{"formula": "barium calcium magnesium nitride Ba₂CaMgN₈", "sg": "C2", "xc": "r²SCAN", "remark": "doubtful: the cell and its end members may not have kept one structure", "energy relative to the composition-weighted average of BaCaN₄ and BaMgN₄ in their C2 forms [meV per atom]": 33.27}